{"formula": "HfSe3 (hafnium triselenide)", "sg": "P21/m", "xc": "rev-vdW-DF2", "ΔE_f [eV/atom]": -1.0}
{"formula": "ZnSn(BO3)2", "sg": "R-3", "xc": "r²SCAN", "electronic contribution to the dielectric constant from r2SCAN": 3.47}
{"formula": "ScMg2", "sg": "P-3m1", "xc": "r²SCAN", "ρ [g/cm^3]": 2.19, "energy above the convex hull of competing phases [meV/atom]": 38, "cohesive energy (E_coh) [eV/atom]": 2.48, "D(E_F) [per eV per atom]": 0.69}
{"formula": "Sc2ZrC2Bi2", "sg": "R3m", "xc": "r²SCAN+D4", "compression modulus [GPa]": 62}
{"formula": "ordered Mg0.25Cd0.75S", "sg": "Pmn21", "xc": "an optimally tuned hybrid (PBE-based, with a spin-orbit correction)", "computed smallest vertical gap minus fundamental gap at the optimally tuned hybrid level [eV]": 0.00}
{"formula": "Ti7In2Ga2B8", "sg": "P-6m2", "xc": "r²SCAN", "magnetization M [μB/atom]": 0.0}
{"formula": "LiYF4", "sg": "I41/a", "xc": "r²SCAN", "γ (most stable face and termination) [J/m2]": 0.63}
{"formula": "WC", "sg": "Fm-3m", "case": "no spin", "xc": "r²SCAN", "ΔE_f [eV/atom]": 0.3, "experiment": "WC (P-6m2): formation enthalpy -40.54 kJ/mol, or -0.2101 eV/atom (298 K)"}